First-principles data

Crystal & Case & Functional & Remark & BE(Ir 4f7/2) relative to the Fermi edge with single-line experimental calibration [eV] & Ir 4f7/2 binding energy shift relative to the substrate peak [eV] \\
\hline
adsorbate-free Ir(111) & surface Ir atom (bonded to H and 9 Ir; level with the adsorbate-free surface's top heavy atom; one of 2 alike) beside the adsorbed product of the step C5H5* → C5H4* + H* (earlier: Cp is adsorbed alone), coverage 0.98 per nm² & PBEsol ΔSCF on r2SCAN+rVV10 geometries & its lab check passed, but had no case like this; the product may have lower forms & 60.31 & -0.50 \\